Simulation summary

r2SCAN gives a 2D form of ordered AlSe0.5S0.5 an electron affinity of 3.85 eV.

PET-OMat-S (machine-learned potential) gives TiMoCoAl (Pmmm) (-1.5% biaxial strain in the (010) plane) (remark: without LO-TO splitting) a highest zone-center phonon frequency of 408 cm-1.